DFT results

Formula  Space group  Case  Functional  Remark  Migration barrier for 3D diffusion without ZPE correction [eV]  Migration energy for three-dimensional diffusion including zero-point energy [eV]
Ti2N  P42/mnm  F_i diffusion  r2SCAN  not checked against measurements  2.22  2.25